Simulation summary

formula, symmetry, functional, ΔE_mix vs. Pca21 CoAsS and Pca21 CoSbS [meV/atom]
As3Co4S4Sb, P1, MS1, 19.48